| Formula | Space group | System | Theory | Result |
|---|---|---|---|---|
| orthorhombic BaCl2 | Pnma | (010) surface, 4.7 Å film | HSE06@PBE | ionisation energy 8.8 eV |
| SrCa3Pb12 | Im-3m, #229 | - | DFT-r2SCAN | mass density 9.238 g/cm3; mean nearest-neighbor separation 3.463 Å; cell parameter a 9.894 Å; average bond length from Sr to its 12 closest atoms 3.539 Å; average bond length from Ca to its 12 closest atoms 3.485 Å |